Computed values

crystal & space group & case & theory & remark & result \\
\hline
O$_2$ molecule at an interstitial site in amorphous InGaZnO with an In:Ga:Zn ratio of 5:1:3 & - & mean across sites adjacent to voids & DD-PBE0 & a learned potential made the glass; not checked against measurements, and a related check on crystals missed; the sites that gave a value needn't be typical & effective correlation energy U 0.42 eV \\
ZnO (P63mc) with Ga on 2.08% of the Zn sites (8.8×10²⁰ cm⁻³) & - & periodic array of neutral dopants, at the undoped r2SCAN lattice, no spin-orbit coupling & HSE06 on r²SCAN geometries & not checked against measurements & number of free electrons per dopant 1; theoretical band gap of the undoped host 2.513 eV \\
Si$_3$N$_4$ capped with SiO$_2$ & - & Si atom (bonded to 4 N at 1.73 to 1.74 Å; 2.6 Å into the amorphous Si3N4 from the interface) in a stack & HSE06 & one small model of the interface & intrinsic-atomic-orbital (IAO) charge of Si (ground state) 1.49 e \\
interstitial H in amorphous In-Ga-Zn oxide (In:Ga:Zn = 4:2:3) & - & mean over sites, Fermi level at the conduction band minimum, against ½H2 & DD-PBE0 & a learned potential made the glass; not checked against measurements; some of its traps are shallow in r2SCAN, and may ionise in a larger cell & formation energy (charge -1) 0.39 eV \\
AbA-BaB-AbA heterostack of bilayer MoS$_2$ beneath monolayer WS$_2$ & - & anion positions in capital letters, lowest plane first, strained to remove the lattice mismatch & rev-vdW-DF2 & not checked against measurements & spacing between the facing atomic planes of layers 1 and 2 (from the bottom) 3.047 Å; spacing between the facing atomic planes of layers 2 and 3 (from the bottom) 3.052 Å \\
Al$_3$Sc (scandium trialuminide) & Pm$\bar{3}$m & substitutional Co solute on the Al site at a coherent (111) twin boundary & r2SCAN & - & distance from Co to its nearest atom (on the site nearest the fault plane) 2.679 Å; Bader charge of Co (far from the fault) -1.00 e; distance from Co to its nearest atom (far from the fault) 2.779 Å; relaxation volume (far from the fault) -5.3 Å³ \\
gaseous InCl(NH2)2 & - & - & PBE0-D3(BJ) & - & In-Cl distance (centre to ligand) 2.336 Å; In-N distance (centre to ligand) 2.010 Å; intrinsic atomic orbital charge on the central In 1.12 e; Bader charge on the central In 1.61 e \\
melt-quenched amorphous InGaZnO$_4$ (quench rate 270 K/ps) & - & O atom (bonded to 1 In, 1 Ga and 2 Zn; 3.83 Å from the defect) at an O vacancy (charge +2; the missing O was bonded to 1 In and 2 Zn; nearest metals Zn at 1.9 Å, Zn at 2.3 Å, In at 2.4 Å, Zn at 3.3 Å and In at 3.3 Å) & HSE06 on r²SCAN geometries & such values missed their lab check; a learned potential made the glass; the sign means little, as η is near 1 & quadrupole coupling C_Q of ¹⁷O 2.42 MHz \\